Crystal	System	Theory	Remark	Ionisation energy of occupied level 17, counted from the highest, degenerate levels grouped [eV]	Ionisation energy of occupied level 18, counted from the highest, degenerate levels grouped [eV]	Ionisation energy of occupied level 19, counted from the highest, degenerate levels grouped [eV]	Ionisation energy of occupied level 20, counted from the highest, degenerate levels grouped [eV]	Ionisation energy of occupied level 21, counted from the highest, degenerate levels grouped [eV]	Ionisation energy of occupied level 22, counted from the highest, degenerate levels grouped [eV]
gaseous 1,2,4,5-C6H2F4	name: 1,2,4,5-tetrafluorobenzene	G0W0@ωB97X-D3(BJ)//ωB97X-D3(BJ)	not checked against measurements	21.5	22.0	24.7	25.1	28.0	38.7
gaseous BCl2(NC4H8)	name: dichloro(pyrrolidino)borane	G0W0@ωB97X-D3(BJ)//ωB97X-D3(BJ)	not checked against measurements	20.3	23.8	24.8	24.9	25.8	29.0